First-principles data

r2SCAN meta-GGA gives Mg3AgZn2 (P4/mmm) an Ag 4d orbital occupancy per atom of 9.9, an Ag 4d-band center vs. E_F (occupied states) of -5.53 eV, a Zn 3d orbital occupancy per atom of 10 and a Zn 3d-band center vs. E_F (occupied states) of -7.70 eV.

r2SCAN+U gives Tl2HgNpBr6 (R3) a Tl 6s orbital occupancy per atom of 2.0, a mean energy of the filled thallium 6s states measured from the valence band edge of -3.56 eV, a Tl 6p orbital occupancy per atom of 0.8, a Hg 5d orbital occupancy per atom of 10, a mean energy of the filled mercury 5d states measured from the valence band edge of -3.98 eV and a Np 6d orbital occupancy per atom of 2.2.

r2SCAN meta-GGA predicts that BaAg2Ga3 (Cmcm) has a Ga 4p orbital occupancy per atom of 2.5 and a Ga 4p-band center vs. E_F (occupied states) of -3.00 eV.

r2SCAN+rVV10 predicts that Cs2La10Co2I17 (C2/m, monoclinic) has a Co 3d orbital occupancy per atom of 7.8, a mean energy of the filled cobalt 3d states measured from the valence band edge of -2.02 eV, an I 5p orbital occupancy per atom of 5.3 and a mean energy of the filled iodine 5p states measured from the valence band edge of -4.23 eV.

r2SCAN meta-GGA predicts that KLiSO4 (P31c) has a K 3p orbital occupancy per atom of 6.0, a mean energy of the filled potassium 3p states measured from the valence band edge of -11.08 eV, a S 3p orbital occupancy per atom of 1.2, a mean energy of the filled sulfur 3p states measured from the valence band edge of -5.93 eV, an O 2p orbital occupancy per atom of 5.0 and a mean energy of the filled oxygen 2p states measured from the valence band edge of -2.57 eV.

r2SCAN meta-GGA predicts that Ca3Pd20Si6 (Fm-3m, cubic) has a Pd 4d orbital occupancy per atom of 9.4, a Pd 4d-band center vs. E_F (occupied states) of -3.12 eV, a Si 3p orbital occupancy per atom of 2.8 and a Si 3p-band center vs. E_F (occupied states) of -4.36 eV.

r2SCAN meta-GGA predicts that Sc6SiP2Te3 (C2/m, monoclinic) has a Te 5s orbital occupancy per atom of 1.7, a Te 5s-band center vs. E_F (occupied states) of -12.19 eV, a Te 5p orbital occupancy per atom of 4.7 and a Te 5p-band center vs. E_F (occupied states) of -3.79 eV.

r2SCAN+rVV10 predicts that C8H12Ag2N4O6S (C2/c) has an Ag 4d orbital occupancy per atom of 9.8, a mean energy of the filled silver 4d states measured from the valence band edge of -2.29 eV, a C 2p orbital occupancy per atom of 2.4, a mean energy of the filled carbon 2p states measured from the valence band edge of -5.91 eV, an O 2p orbital occupancy per atom of 5.0 and a mean energy of the filled oxygen 2p states measured from the valence band edge of -3.61 eV.

r2SCAN+rVV10 gives C10H12ClCuNO4 (P-1, triclinic) a N 2p orbital occupancy per atom of 3.6, a mean energy of the filled nitrogen 2p states measured from the valence band edge of -4.79 eV, a H 1s orbital occupancy per atom of 0.6, a mean energy of the filled hydrogen 1s states measured from the valence band edge of -5.79 eV, a Cu 3d orbital occupancy per atom of 9.3 and a mean energy of the filled copper 3d states measured from the valence band edge of -2.14 eV.

r2SCAN+U predicts that Ba3NpF10 (Cmcm, orthorhombic) has a F 2p orbital occupancy per atom of 5.7 and a mean energy of the filled fluorine 2p states measured from the valence band edge of -3.18 eV.

r2SCAN meta-GGA predicts that La2FeSn4 (Amm2, orthorhombic) has a La 5d orbital occupancy per atom of 2.2, a La 5d-band center vs. E_F (occupied states) of -2.13 eV, a La 4f orbital occupancy per atom of 0.1, a La 4f-band center vs. E_F (occupied states) of -1.38 eV, a Fe 3d orbital occupancy per atom of 6.7 and a Fe 3d-band center vs. E_F (occupied states) of -2.80 eV.

r2SCAN+rVV10 gives Nb3TeI7 (P3m1) a Nb 4d orbital occupancy per atom of 4.2, a mean energy of the filled niobium 4d states measured from the valence band edge of -2.06 eV, a Te 5s orbital occupancy per atom of 1.8, a mean energy of the filled tellurium 5s states measured from the valence band edge of -10.84 eV, a Te 5p orbital occupancy per atom of 4.1 and a mean energy of the filled tellurium 5p states measured from the valence band edge of -2.44 eV.

r2SCAN meta-GGA predicts that K2IrO4 (C2/m, monoclinic) has a K 3p orbital occupancy per atom of 5.9, a mean energy of the filled potassium 3p states measured from the valence band edge of -12.90 eV, an Ir 5d orbital occupancy per atom of 6.1, a mean energy of the filled iridium 5d states measured from the valence band edge of -4.86 eV, an O 2p orbital occupancy per atom of 4.9 and a mean energy of the filled oxygen 2p states measured from the valence band edge of -3.26 eV.

r2SCAN+rVV10 gives CsYSn2Cl8 (P-1) a Cl 3p orbital occupancy per atom of 5.5 and a mean energy of the filled chlorine 3p states measured from the valence band edge of -2.15 eV.

r2SCAN meta-GGA gives RbSrH2F (P4/mmm) a Rb 4p orbital occupancy per atom of 6.0, a mean energy of the filled rubidium 4p states measured from the valence band edge of -10.60 eV, a H 1s orbital occupancy per atom of 1.6, a mean energy of the filled hydrogen 1s states measured from the valence band edge of -0.65 eV, a F 2p orbital occupancy per atom of 5.8 and a mean energy of the filled fluorine 2p states measured from the valence band edge of -3.61 eV.

r2SCAN meta-GGA predicts that Ba3PdIn2 (C2/c) has a Ba 5p orbital occupancy per atom of 6.0, a Ba 5p-band center vs. E_F (occupied states) of -14.22 eV, a Pd 4d orbital occupancy per atom of 9.6, a Pd 4d-band center vs. E_F (occupied states) of -2.62 eV, an In 5s orbital occupancy per atom of 1.5 and an In 5s-band center vs. E_F (occupied states) of -5.27 eV.

r2SCAN+rVV10 predicts that Rb2Pb3Cl8 (C2/m, monoclinic) has a Rb 4p orbital occupancy per atom of 6.0, a mean energy of the filled rubidium 4p states measured from the valence band edge of -8.90 eV, a Pb 6s orbital occupancy per atom of 2.0, a mean energy of the filled lead 6s states measured from the valence band edge of -5.67 eV, a Pb 6p orbital occupancy per atom of 1.2 and a Cl 3p orbital occupancy per atom of 5.6.

r2SCAN meta-GGA gives SrLaSn6 (P4/mmm, tetragonal) a La 5d orbital occupancy per atom of 2.4, a La 5d-band center vs. E_F (occupied states) of -2.90 eV, a La 4f orbital occupancy per atom of 0.2, a La 4f-band center vs. E_F (occupied states) of -1.30 eV, a Sn 5s orbital occupancy per atom of 1.6 and a Sn 5s-band center vs. E_F (occupied states) of -7.02 eV.

r2SCAN+rVV10 predicts that C11H10Cl4N2Pd (P-1, triclinic) has a C 2p orbital occupancy per atom of 2.8, a mean energy of the filled carbon 2p states measured from the valence band edge of -5.32 eV, a Cl 3p orbital occupancy per atom of 5.3 and a mean energy of the filled chlorine 3p states measured from the valence band edge of -2.19 eV.

r2SCAN+rVV10 gives TlUTiTe5 (Pmma, orthorhombic) a Tl 6s orbital occupancy per atom of 2.0, a Tl 6s-band center vs. E_F (occupied states) of -5.47 eV, a Tl 6p orbital occupancy per atom of 0.9, a U 6d orbital occupancy per atom of 2.6, a U 5f orbital occupancy per atom of 3.0 and a U 5f-band center vs. E_F (occupied states) of -0.72 eV.

r2SCAN meta-GGA gives LaNiAuGe2 (P4/nmm, tetragonal) an Au 5d orbital occupancy per atom of 9.6, an Au 5d-band center vs. E_F (occupied states) of -4.95 eV, a Ge 4s orbital occupancy per atom of 1.4, a Ge 4s-band center vs. E_F (occupied states) of -8.82 eV, a Ge 4p orbital occupancy per atom of 2.9 and a Ge 4p-band center vs. E_F (occupied states) of -3.18 eV.

r2SCAN+rVV10 gives BaCoGe (Cmme, orthorhombic) a Ba 5p orbital occupancy per atom of 6.0, a Ba 5p-band center vs. E_F (occupied states) of -13.98 eV, a Co 3d orbital occupancy per atom of 7.9, a Co 3d-band center vs. E_F (occupied states) of -2.14 eV, a Ge 4s orbital occupancy per atom of 1.6 and a Ge 4s-band center vs. E_F (occupied states) of -8.61 eV.

r2SCAN meta-GGA predicts that Pd2SnP (Pnma, orthorhombic) has a Pd 4d orbital occupancy per atom of 9.2, a Pd 4d-band center vs. E_F (occupied states) of -3.88 eV, a Sn 5s orbital occupancy per atom of 1.5, a Sn 5s-band center vs. E_F (occupied states) of -7.44 eV, a Sn 5p orbital occupancy per atom of 2.4 and a Sn 5p-band center vs. E_F (occupied states) of -3.27 eV.

r2SCAN+rVV10 gives TlY2CuTe4 (Cmcm, orthorhombic) a Te 5s orbital occupancy per atom of 1.7, a mean energy of the filled tellurium 5s states measured from the valence band edge of -11.04 eV, a Te 5p orbital occupancy per atom of 4.6 and a mean energy of the filled tellurium 5p states measured from the valence band edge of -2.55 eV.

r2SCAN+rVV10 gives La3AsTe2 (C2/m, monoclinic) a La 5d orbital occupancy per atom of 2.1, a La 4f orbital occupancy per atom of 0.2, a La 4f-band center vs. E_F (occupied states) of -2.21 eV, an As 4s orbital occupancy per atom of 1.5, an As 4s-band center vs. E_F (occupied states) of -10.69 eV and an As 4p orbital occupancy per atom of 3.7.

r2SCAN+rVV10 predicts that Ba2Au4SnBi3 (P-4m2, tetragonal) has a Sn 5p orbital occupancy per atom of 3.0, a Sn 5p-band center vs. E_F (occupied states) of -2.83 eV, a Bi 6s orbital occupancy per atom of 1.9, a Bi 6s-band center vs. E_F (occupied states) of -11.21 eV, a Bi 6p orbital occupancy per atom of 3.8 and a Bi 6p-band center vs. E_F (occupied states) of -3.12 eV.

r2SCAN meta-GGA predicts that Ce3Hf2ZrP6 (C2/m, monoclinic) has a Ce 5d orbital occupancy per atom of 2.2, a Ce 4f orbital occupancy per atom of 1.1, a Ce 4f-band center vs. E_F (occupied states) of -0.46 eV, a Hf 5d orbital occupancy per atom of 2.9, a Zr 4d orbital occupancy per atom of 2.9 and a P 3p orbital occupancy per atom of 3.7.

r2SCAN meta-GGA predicts that TiNiRuGa (F-43m, cubic) has a Ga 4s orbital occupancy per atom of 1.2, a Ga 4s-band center vs. E_F (occupied states) of -7.87 eV, a Ga 4p orbital occupancy per atom of 2.5 and a Ga 4p-band center vs. E_F (occupied states) of -3.96 eV.

r2SCAN+rVV10 gives Ag4ZnCl6 (Cc, monoclinic) an Ag 4d orbital occupancy per atom of 9.9, a mean energy of the filled silver 4d states measured from the valence band edge of -1.85 eV, a Zn 3d orbital occupancy per atom of 10, a mean energy of the filled zinc 3d states measured from the valence band edge of -6.15 eV, a Cl 3p orbital occupancy per atom of 5.6 and a mean energy of the filled chlorine 3p states measured from the valence band edge of -2.98 eV.

r2SCAN+U predicts that CuPdF4 (P21/c) has a Cu 3d orbital occupancy per atom of 9.1, a mean energy of the filled copper 3d states measured from the valence band edge of -4.39 eV, a Pd 4d orbital occupancy per atom of 8.4, a mean energy of the filled palladium 4d states measured from the valence band edge of -1.47 eV, a F 2p orbital occupancy per atom of 5.6 and a mean energy of the filled fluorine 2p states measured from the valence band edge of -4.95 eV.

r2SCAN meta-GGA gives V4Ga3Al2 (C2/m, monoclinic) an Al 3p orbital occupancy per atom of 2.2 and an Al 3p-band center vs. E_F (occupied states) of -4.12 eV.

r2SCAN meta-GGA gives MgGaSn (I4mm, tetragonal) a Ga 4s orbital occupancy per atom of 1.5, a Ga 4s-band center vs. E_F (occupied states) of -5.45 eV, a Ga 4p orbital occupancy per atom of 2.2, a Ga 4p-band center vs. E_F (occupied states) of -3.53 eV, a Sn 5s orbital occupancy per atom of 1.6 and a Sn 5s-band center vs. E_F (occupied states) of -6.75 eV.